DFT results

According to r²SCAN+rVV10, zinc indium hafnium nitride (ZnIn2HfN4) in Pmn21 has a volume of 14 A^3/atom.
At the r2SCAN level, HfTiSnO6 in Pna21 shows a volume of 11 A^3/atom.